Calculated properties

| Crystal | System | Method | Remark | Outward kinetic energy of escaped silicon (estimated, 13.48 eV recoil) [eV] |
|---|---|---|---|---|
| Si(100)-(2×1), with one NH2 and one H on each dimer, and every NH2 on the same side of the row | recoil ejection of Si from the surface, kick along the outward normal to the Si atom, which has 4 Si-Si bonds to the surface and lies 3.49 Å below the highest atom, 1.18 nm² cell at 0 K | r2SCAN molecular dynamics | not checked against measurements | 1.14 |